Computed values

| compound | symmetry | theory | cell volume per atom [Å³/atom] |
|---|---|---|---|
| HgGeZn2Te4 | C2/m | PBEsol | 24.3 |